First-principles data

WNbS₄ in Cm, free-standing 2D crystal, 2 layers by rSCAN => density of electronic states g(E) within roughly 0.2 eV on either side of the Fermi level 0.447 states/eV per atom
MoTa₄S₁₀ in Cm by PBE+D3(BJ) => atomic volume 18.4 Å³/atom
Co₂NiGe₂ in P3m1, (112̄0) surface plane, 5.7 Å film by DFT-LDA => E_vac − E_F 5.08 eV
Al₄BAs₅ in Cm, neutral As monovacancy (site 3 of 5), 30-atom cell, from the pure elements by r2SCAN meta-GGA => defect formation enthalpy ΔH_f 4.05 eV